## hexagonal La2O3 [P-3m1, no. 164], Hf_{La}–O_{i} complex, charge 0, spin 1/2, about Cs symmetry, nucleus: La with 7 O at 2.28 to 2.78 Å, 5.49 Å from the atom with the most spin
HSE06 hybrid DFT results
remark: this charge is never the stable one; the isotropic part lacks core polarization
isotropic ¹³⁹La hyperfine coupling a: 3.94 MHz
axial ¹³⁹La hyperfine coupling b (A∥ = a + 2b): 0.59 MHz